Calculated properties

We ran DFT (r2SCAN) on BaSrGa2Si2 (P4mm, #99) and found that its density of states within about 0.2 eV of the Fermi level is 0.347 states/eV per atom, its Drude plasma energy (mean over directions) is 4.971 eV, its Drude plasma energy (in the basal plane) is 6.021 eV, its Drude plasma energy (along c) is 1.276 eV, its resistivity times mean free path, ρλ (mean over directions) is 19.86 10⁻¹⁶ Ω m² and its resistivity times mean free path, ρλ (in the basal plane) is 13.99 10⁻¹⁶ Ω m².

When BaCu3O4 (Cmmm, #65) is calculated with N12, the density of states within about 0.2 eV of the Fermi level is 0.323 states/eV per atom, the spin polarisation near the Fermi level is 2.62 % and the largest spin moment on one atom is 0.207 μB.

When TiGe (P63/mmc) is calculated with TM, the density of states within about 0.2 eV of the Fermi level is 0.283 states/eV per atom and the mean Fermi velocity is 3.508 10⁵ m/s.

We ran DFT-PBEsol on TiCuPtAl (F-43m, #216) and found that its density of states within about 0.2 eV of the Fermi level is 0.411 states/eV per atom, its mean Fermi velocity is 2.603 10⁵ m/s, its shear modulus (Hill average) is 44.20 GPa, its Young's modulus (Hill average) is 122.5 GPa and its Poisson's ratio (Hill average) is 0.386.

We ran DFT-PBEsol on Mo4AlC2As (P-6m2, #187) and found that its density of states within about 0.2 eV of the Fermi level is 0.644 states/eV per atom, its shear modulus (Hill average) is 83.14 GPa, its Young's modulus (Hill average) is 220.3 GPa, its elastic constant C11 is 327.4 GPa, its elastic constant C12 is 100.7 GPa and its elastic constant C13 is 172.2 GPa.

We ran hybrid DFT (HSE06) on VTiSiC3 (P3m1) (at 1.5 GPa) and found that its density of states within about 0.2 eV of the Fermi level is 0.256 states/eV per atom.

We ran DFT-PBEsol on Zr2PdN (P63/mmc, #194) and found that its density of states within about 0.2 eV of the Fermi level is 0.766 states/eV per atom, its shear modulus (Hill average) is 62.70 GPa, its Young's modulus (Hill average) is 168.2 GPa, its elastic constant C11 is 257.2 GPa, its elastic constant C12 is 131.5 GPa and its elastic constant C13 is 127.0 GPa.

When TaW5Mo2 (I4/mmm, #139) is calculated with r2SCAN+SOC, the density of states within about 0.2 eV of the Fermi level is 0.406 states/eV per atom.